DFT results

We ran r2SCAN-D4//ωB97X-D3(BJ) on the gas-phase dissociative ionization e⁻ + Hf(OiPr)3 → Hf(OiPr)2 + OiPr⁺ (rearranged) + 2 e⁻ (remark: not checked against measurements) and found that its thermodynamic threshold energy at 0 K is 10.95 eV.
When the reaction PH3(g) → PH2* + H* (dissociative adsorption) at the two atoms of one dimer (bare Ge and bare Ge) on otherwise hydrogen-terminated Si(001) 2x1 surface (2.36 nm² cell) is calculated with HSE06-D3(BJ)//r2SCAN+rVV10 (remark: r2SCAN+rVV10 missed its lab check on barriers), the activation energy from the adsorbed state is 0.84 eV, the ΔE‡ measured from the infinitely separated reactants is -0.26 eV and the reverse barrier is 1.65 eV.
When the (5 -1 1) face of Al (Fm-3m) (unreconstructed, vicinal to (100)) is calculated with RPBE on rescaled PBEsol geometries (remark: not checked against measurements), the electron work function is 4.1 eV.
When an O atom (bonded to 2 In and 1 Ga; 3.97 Å from the defect) at interstitial H (charge +1; as a hydroxyl; nearest metals Ga at 2.4 Å, In at 2.5 Å, Zn at 2.8 Å, Ga at 2.9 Å and In at 3.4 Å) in amorphous In-Ga-Zn-O (In:Ga:Zn = 2:2:1) is calculated with HSE06 on r2SCAN geometries (remark: such values missed their lab check; a learned potential made the glass), the ¹⁷O QCC (C_Q) is 6.20 MHz.
When MoF6 adsorbed on bare RuO2(110) (coverage 0.85 per nm², intact) is calculated with r2SCAN+rVV10 (remark: the slab's magnetism is unchecked; the slab's magnetism is probably much exaggerated; at best metastable, as a reacted form is lower in r2SCAN+rVV10), the length of the shortest adsorbate-to-surface F-Ru bond is 2.06 Å and the maximum adsorption-induced Mo–F bond length change is 0.210 Å.
When the reaction SiCl3F* → SiCl2F* + Cl* on Si-terminated tetragonal WSi2(112) is calculated with RPBE//rev-vdW-DF2 (remark: DFT didn't follow the whole path; the saddle is mainly another motion than the bond's breaking), the apparent activation barrier, referenced to the gas-phase reactant is 0.86 eV.
When Sc/Ta-substituted TiO<sub>2</sub> with the α-PbO<sub>2</sub> crystal structure (4 Ti-site Sc and 4 Ti-site Ta per 8 f.u.) (lowest arrangement found, stress-free, space group P2/c) is calculated with r2SCAN+rVV10 (remark: not checked against measurements; the α-PbO2-type cell's phonons weren't tested), the smallest unit cell dimension is 4.798 Å, the intermediate lattice parameter is 5.100 Å, the longest cell parameter is 5.669 Å, the V/f.u. is 34.67 Å³ and the maximum ionic displacement relative to the ideal sites is 0.14 Å.
When an In atom (bonded to 6 O at 2.16 to 2.40 Å) in amorphous In-Ga-Zn-O (In:Ga:Zn = 5:1:3) (defect-free, quenched sample 1) is calculated with r2SCAN with semicore states (remark: such values missed their lab check, which had only other elements; a learned potential made the glass), the quadrupole coupling constant C_Q of ¹¹⁵In is 177 MHz.
We ran r2SCAN+rVV10 on the reaction La-O-H* + Hf(NMe2)4 → La-O-Hf(NMe2)3* + HNMe2 (next cycle's ligand exchange; following O-H* + LaCp3 → O-La(C5H5)2* + CpH and then O-La(C5H5)2* + H2O → O-La(C5H5)(OH)* + CpH and then O-La(C5H5)(OH)* + H2O → O-La(OH)2* + CpH; the grafted La is bonded to two O and two OH of the surface) on α-cristobalite SiO2(101) with 4.9 single silanols per nm² (1.63 nm² cell) (remark: other bonds change too) and found that its zero-point vibrational energy (ZPVE) correction to the barrier height, measured from the adsorbed state is -0.10 eV and its ΔZPE_ads before reaction is 0.08 eV.
When CH adsorbed on Si-terminated IrSi(011) (axes b < a < c) is calculated with rev-vdW-DF2 (remark: this method missed its lab check), the formation energy referenced to gas-phase CH<sub>4</sub> and H<sub>2</sub> is 1.84 eV.
We ran r2SCAN+rVV10 on a freestanding (011)-oriented Hf<sub>0.5</sub>Zr<sub>0.5</sub>O<sub>2</sub> thin film 8 cation layers thick, cut from the ferroelectric orthorhombic Pca2_1 phase (polar axis c, Hf and Zr in alternate planes, 1×2 cell, with 1 × (OH⁻ added on the positive face and H⁺ added on the negative face) per 75 Å² cell) (remark: not checked against measurements; sensitive to the arrangement of H) and found that its vacuum level difference between the polar faces (positive minus negative) is -0.64 eV.
When interstitial Ta in Ti2N (P42/mnm) is calculated with RPBE on r2SCAN geometries (remark: not checked against measurements; it pushes an atom of Ti off its site), the heat of solution of Ta from bulk tantalum is 5.57 eV.